* largely disordered Hf3Be on amorphous HfO2 with 4.5 O/nm² between them: r2SCAN (remark: a learned potential made the glass; this method failed its lab check) effective work function 3.474 eV
* crystalline PdTa–HfO2 interface, with 7 O/nm² at the interface: r2SCAN (remark: a learned potential made the glass; this method failed its lab check) effective work function 4.468 eV
* crystalline Ir3Ag on amorphous ZrO2 with 7 O/nm² between them: r2SCAN (remark: a learned potential made the glass; this method failed its lab check) effective work function 5.792 eV
* Pd3Rh on amorphous HfO2: r2SCAN (remark: a learned potential made the glass; this method failed a lab check: effective work function on HfO₂) effective work function 4.948 eV
* crystalline Hf3TiN4 on amorphous ZrO2 with 2 O/nm² between them: r2SCAN (remark: a learned potential made the glass; this method failed its lab check) effective work function 3.684 eV
* crystalline IrMo–ZrO2 interface, with 7 O/nm² at the interface: r2SCAN (remark: a learned potential made the glass; this method failed its lab check) effective work function 5.143 eV
* crystalline TaW–HfO2 interface, with 2 O/nm² at the interface: r2SCAN (remark: a learned potential made the glass; this method failed its lab check) effective work function 3.939 eV
* Pd3Tl–Al2O3 interface: r2SCAN (remark: a learned potential made the glass; this method failed a lab check: effective work function on HfO₂) effective work function 4.488 eV
* Al–SiO2 interface: r2SCAN (remark: a learned potential made the glass) effective work function 3.903 eV, work function of the parted electrode 4.117 eV, unrelaxed work of separation 0.913 J/m²
* Ru–SiO2 interface: r2SCAN (remark: a learned potential made the glass) effective work function 4.409 eV, work function of the parted electrode 4.593 eV, unrelaxed work of separation 0.842 J/m²
* largely disordered Pb3Nb–Al2O3 interface, with 2 O/nm² at the interface: r2SCAN (remark: a learned potential made the glass; this method failed its lab check) effective work function 4.433 eV
* Ni3Pt–HfSiO4 interface: r2SCAN (remark: a learned potential made the glass; this method failed a lab check: effective work function on HfO₂) effective work function 4.732 eV
* crystalline CrW–HfSiO4 interface, with 4.5 O/nm² at the interface: r2SCAN (remark: a learned potential made the glass; this method failed its lab check) effective work function 4.764 eV
* Au3Zn–HfO2 interface: r2SCAN (remark: a learned potential made the glass; this method failed a lab check: effective work function on HfO₂) effective work function 4.426 eV
* Cd3Hf–Al2O3 interface: r2SCAN (remark: a learned potential made the glass; this method failed a lab check: effective work function on HfO₂) effective work function 3.613 eV
* Pd3Pt–Al2O3 interface: r2SCAN (remark: a learned potential made the glass; this method failed a lab check: effective work function on HfO₂) effective work function 5.118 eV
* largely disordered Hf3Ba–ZrO2 interface, with 7 O/nm² at the interface: r2SCAN (remark: a learned potential made the glass; this method failed its lab check) effective work function 3.676 eV
* Cu3Co–HfO2 interface: r2SCAN (remark: a learned potential made the glass; this method failed a lab check: effective work function on HfO₂) effective work function 3.999 eV
* largely disordered Pt3Lu on amorphous HfO2: r2SCAN (remark: a learned potential made the glass; this method failed its lab check) effective work function 4.642 eV
* largely disordered BaPt–ZrO2 interface, with 7 O/nm² at the interface: r2SCAN (remark: a learned potential made the glass; this method failed its lab check) effective work function 3.873 eV
* Al3Mg–SiO2 interface: r2SCAN (remark: a learned potential made the glass) effective work function 3.465 eV, work function of the parted electrode 3.654 eV, unrelaxed work of separation 1.239 J/m²
* Ru3Re on amorphous SiO2: r2SCAN (remark: a learned potential made the glass) effective work function 4.312 eV, work function of the parted electrode 4.427 eV, unrelaxed work of separation 0.954 J/m²
* crystalline VAlC2–HfO2 interface: r2SCAN (remark: a learned potential made the glass; this method failed its lab check) effective work function 3.635 eV
* largely disordered IrZr–ZrO2 interface, with 7 O/nm² at the interface: r2SCAN (remark: a learned potential made the glass; this method failed its lab check) effective work function 3.898 eV
* largely disordered ScZn–HfSiO4 interface, with 4.5 O/nm² at the interface: r2SCAN (remark: a learned potential made the glass; this method failed its lab check) effective work function 3.807 eV
* Ir3Sb on amorphous SiO2: r2SCAN (remark: a learned potential made the glass) effective work function 4.688 eV, work function of the parted electrode 4.511 eV, unrelaxed work of separation 0.237 J/m²
* largely disordered PtTi–HfSiO4 interface, with 4.5 O/nm² at the interface: r2SCAN (remark: a learned potential made the glass; this method failed its lab check) effective work function 4.487 eV
* crystalline Ta3TiN4–Al2O3 interface: r2SCAN (remark: a learned potential made the glass; this method failed its lab check) effective work function 5.228 eV
* largely disordered Y3Pd–ZrO2 interface, with 7 O/nm² at the interface: r2SCAN (remark: a learned potential made the glass; this method failed its lab check) effective work function 3.529 eV
* crystalline Ti3YC4–Al2O3 interface: r2SCAN (remark: a learned potential made the glass; this method failed its lab check) effective work function 3.226 eV
* Au3Ta–HfO2 interface: r2SCAN (remark: a learned potential made the glass; this method failed a lab check: effective work function on HfO₂) effective work function 4.386 eV
* crystalline HfTi–HfO2 interface, with 7 O/nm² at the interface: r2SCAN (remark: a learned potential made the glass; this method failed its lab check) effective work function 3.703 eV